DD-RSH-CAM run on hexagonal boron nitride, As-for-N substitution finished: lowest stable charge = -2 e
rev-vdW-DF2//r²SCAN+rVV10 run on H-covered Ir(111) at a coverage of 23.6 H atoms/nm², starting from the clean surface, reaction 1/2 H2(g) → H(surface), 0.76 nm² surface cell (remark: r2SCAN+rVV10 missed its lab check) finished: mean reaction energy (from zero up to this coverage) = -0.29 eV, mean reaction energy (from 15.7 per nm² up to this coverage) = -0.21 eV